DFT results

- Sc5AsS4 (space group Immm, #71): GGA-PBEsol electronic DOS in a window of about ±0.2 eV centered on the Fermi energy 0.445 states/eV per atom, Voigt–Reuss–Hill shear modulus 59.12 GPa, VRH Young's modulus 149.5 GPa, VRH Poisson's ratio 0.264, isotropic aggregate VP 6.760 km/s, transverse elastic wave velocity in the polycrystal 3.827 km/s
- Nb3Rh (space group Pm-3n, #223): GW (G0W0 from PBEsol) electronic DOS in a window of about ±0.2 eV centered on the Fermi energy 0.595 states/eV per atom
- IrHgSe4 (space group P2/m, #10): HSE06 hybrid DFT electronic DOS in a window of about ±0.2 eV centered on the Fermi energy 0.384 states/eV per atom
- Hf4ZrRh (space group P4/mmm, #123), uniaxial [001] strain of +0.5%: MS2 electronic DOS in a window of about ±0.2 eV centered on the Fermi energy 1.005 states/eV per atom
- CoGaGe (space group P4/nmm), +2.4% biaxial strain in the (001) plane: BLYP electronic DOS in a window of about ±0.2 eV centered on the Fermi energy 0.428 states/eV per atom, spin polarization ratio near the Fermi energy 8.03 %, largest atomic spin magnetic moment 0.569 Bohr magnetons
- ordered Hf0.75Zr0.25Fe (space group P4/mmm, #123), applied [110]–[001] shear of +3.38%: LAK electronic DOS in a window of about ±0.2 eV centered on the Fermi energy 0.146 states/eV per atom
- IrNi3Ge2Si2 (space group Pm, #6), uniaxial [001] strain of +1.2%: GGA-PBEsol electronic DOS in a window of about ±0.2 eV centered on the Fermi energy 0.283 states/eV per atom, strain energy per atom 0.891 meV per atom, applied uniaxial stress (σ > 0 for tension) 1.848 GPa
- Ce3Co2Zn2 (space group C2/m, #12): MVS electronic DOS in a window of about ±0.2 eV centered on the Fermi energy 1.501 states/eV per atom
- Nb5Se2 (space group I4/mmm), on the lattice of Nb5Te2: r2SCAN+rVV10 electronic DOS in a window of about ±0.2 eV centered on the Fermi energy 0.832 states/eV per atom
- BaZnPbGa2 (space group Imm2, #44): WC electronic DOS in a window of about ±0.2 eV centered on the Fermi energy 0.323 states/eV per atom
- BaPtN (space group P42/mmc, #131): LAK electronic DOS in a window of about ±0.2 eV centered on the Fermi energy 0.308 states/eV per atom
- YFeB (space group P4/nmm, #129): rMS-RPBEl electronic DOS in a window of about ±0.2 eV centered on the Fermi energy 0.629 states/eV per atom, spin polarization ratio near the Fermi energy -22.93 %, largest atomic spin magnetic moment 1.588 Bohr magnetons
- Nb5Se4 (space group I4/m): HSE06 hybrid DFT electronic DOS in a window of about ±0.2 eV centered on the Fermi energy 0.382 states/eV per atom
- Ta3W2Mo3 (space group Imm2, #44): r2SCAN meta-GGA electronic DOS in a window of about ±0.2 eV centered on the Fermi energy 0.518 states/eV per atom
- Nb3Ru2Mo2 (space group R-3m, #166): HISS electronic DOS in a window of about ±0.2 eV centered on the Fermi energy 0.547 states/eV per atom
- AuF2 (space group Cmce, #64): rMGGAC (remark: doubtful: a missing or small moment may come from starting with too little spin, or none) electronic DOS in a window of about ±0.2 eV centered on the Fermi energy 0.441 states/eV per atom